crystal	symmetry	theory	remark	density of states within about 0.2 eV of the Fermi level [states/eV per atom]
CdZn₂Sb₂	No. 111	DFT-PBEsol	doubtful	0.223